YMgZn4 (space group P6/mmm); DFT (r2SCAN); shear modulus: 43.9 GPa; Young's modulus: 110 GPa; Poisson ratio: 0.25; density: 5.70 g/cm³; hydrostatic bulk modulus: 71.4 GPa; universal anisotropy index: 0.29